Simulation summary

When Cr2HfS6Sc (space group R3) is calculated with r2SCAN, the intraband plasma frequency is 1.25 eV, the √⟨v_F²⟩ is 1.89 ×10⁵ m/s, the ρ0λ product is 64.2 ×10⁻¹⁶ Ω m², the smallest principal plasma frequency is 1.21 eV, the plasma frequency along the direction where it is highest is 1.33 eV and the resistivity scaling figure of merit ρλ for the best axis is 58.0 ×10⁻¹⁶ Ω m².
When Ba2Ga3GePd4 (space group P-4m2) is calculated with r2SCAN, the minimum Pd–Ga interatomic distance is 2.57 Å, the minimum Pd–Ge interatomic distance is 2.60 Å and the minimum Ba–Pd interatomic distance is 3.43 Å.
We ran r2SCAN on FLaPRh (space group P4/nmm) and found that its ΔEf is -2.4 eV/atom.
When AsN2Se2 (space group C2/m) is calculated with r²SCAN+rVV10, the C11 is 63.9 GPa, the C12 is 32.3 GPa, the C13 is 5.0 GPa, the C22 is 67.6 GPa, the C23 is 3.3 GPa and the C33 is 14.8 GPa.